formula; symmetry; functional; net magnetization [Bohr magnetons per atom]
HfTl₄S₄; #2; r2SCAN+rVV10; 0.00
V₄Al₂O₁₃; #12; r2SCAN meta-GGA; 0.00
LaBaH₂OCl; #129; r2SCAN+rVV10; 0.00
Hf₆CsTe₂Se₂; #99; r2SCAN+rVV10; 0.00
Ac₂C₂N; #12; r2SCAN+rVV10; 0.00
β′-Cu₄Ti; -; r2SCAN meta-GGA; 0.00
Ag2CdGeSe2S2; Fmm2; r2SCAN meta-GGA; 0.00
BeCd₂MgS₄; #31; HSE06 hybrid DFT; 0.00